Computed values

DFT-r2SCAN predicts that KNa11BiNb3O16 (space group P1) has a shear modulus G of 42 GPa and a modulus of elasticity of 104 GPa. DFT-r2SCAN gives Rb2Co3Ga13 (space group Pmma) a shear modulus G of 34 GPa and a modulus of elasticity of 85 GPa. r2SCAN+rVV10 predicts that InSbF6 (space group R-3) has a shear modulus G of 15 GPa and a modulus of elasticity of 38 GPa. DFT-r2SCAN predicts that Ca2Hf3S8 (space group Pbam) has a shear modulus G of 23 GPa and a modulus of elasticity of 53 GPa. r2SCAN+rVV10 predicts that CsAl7O2N6 (space group I-4m2) has a shear modulus G of 87 GPa and a modulus of elasticity of 222 GPa. r2SCAN+rVV10 predicts that Pb6Y2HfSn2Te13 (space group P-1) has a shear modulus G of 21 GPa and a modulus of elasticity of 52 GPa. r2SCAN+rVV10 gives Rb4Ta5W10N20 (space group Amm2) a shear modulus G of 98 GPa and a modulus of elasticity of 257 GPa. DFT-r2SCAN predicts that SrLaAlTiO6 (space group F-43m) has a shear modulus G of 126 GPa and a modulus of elasticity of 313 GPa. DFT-r2SCAN predicts that Ca7Zn4Ge6 (space group Cmmm) has a shear modulus G of 36 GPa and a modulus of elasticity of 87 GPa. r2SCAN+U predicts that GdYBi22Cu8O48 (space group C2) has a shear modulus G of 32 GPa and a modulus of elasticity of 83 GPa. r2SCAN+rVV10 gives CsMn2Se3 (space group Cmcm) a shear modulus G of 12 GPa and a modulus of elasticity of 30 GPa. DFT-r2SCAN predicts that Bi11PtTa3MoO28 (space group P1) has a shear modulus G of 48 GPa and a modulus of elasticity of 121 GPa. r2SCAN+D4 gives TaWSe4 (space group P2/m) a shear modulus G of 27 GPa and a modulus of elasticity of 65 GPa. r2SCAN+U gives Ni8MnO9 (space group P-31m) a shear modulus G of 102 GPa and a modulus of elasticity of 263 GPa. DFT-PBEsol gives Ni9Al6Si10 (space group Imm2) a shear modulus G of 81 GPa and a modulus of elasticity of 208 GPa. r2SCAN+U gives Li5Mo3O12 (space group P-1) a shear modulus G of 13 GPa and a modulus of elasticity of 35 GPa. DFT-r2SCAN gives Dy31SbO48 (space group R3) a shear modulus G of 65 GPa and a modulus of elasticity of 171 GPa. r2SCAN+U predicts that CuGe7V8O32 (space group Cm) has a shear modulus G of 124 GPa and a modulus of elasticity of 315 GPa. DFT-r2SCAN gives Ti12Al4C9 (space group C2/m) a shear modulus G of 140 GPa and a modulus of elasticity of 336 GPa. DFT-r2SCAN gives Cs2Li2Ge4Ta2O15 (space group R32) a shear modulus G of 31 GPa and a modulus of elasticity of 80 GPa. DFT-r2SCAN gives AcRh2Si2 (space group P21/c) a shear modulus G of 42 GPa and a modulus of elasticity of 113 GPa. r2SCAN+rVV10 gives Sc2Zr8O19 (space group P-4m2) a shear modulus G of 88 GPa and a modulus of elasticity of 233 GPa. r2SCAN+rVV10 gives Sn(OH)F3 (space group P21/m) a shear modulus G of 34 GPa and a modulus of elasticity of 81 GPa. DFT-r2SCAN predicts that Mg2FeTi3N6 (space group Imma) has a shear modulus G of 164 GPa and a modulus of elasticity of 397 GPa. DFT-r2SCAN gives CaIrGe (space group P4/nmm) a shear modulus G of 51 GPa and a modulus of elasticity of 127 GPa. DFT-r2SCAN predicts that Zn2Be2Se3S (space group Pmn21) has a shear modulus G of 42 GPa and a modulus of elasticity of 106 GPa. r2SCAN+rVV10 predicts that La7C36O6 (space group P-31m) has a shear modulus G of 86 GPa and a modulus of elasticity of 212 GPa. DFT-r2SCAN predicts that Ta2WAu (space group P42/mmc) has a shear modulus G of 81 GPa and a modulus of elasticity of 218 GPa. DFT-r2SCAN gives BaTa8Se5 (space group Cmmm) a shear modulus G of 30 GPa and a modulus of elasticity of 77 GPa. DFT-r2SCAN predicts that Th3Os2Ir2Si4 (space group Immm) has a shear modulus G of 63.1 GPa and a modulus of elasticity of 169 GPa. DFT-r2SCAN gives BeIn2O4 (space group Pnma) a shear modulus G of 63.9 GPa and a modulus of elasticity of 170 GPa. DFT-r2SCAN gives ZrCoSn (space group F-43m) a shear modulus G of 64 GPa and a modulus of elasticity of 163 GPa.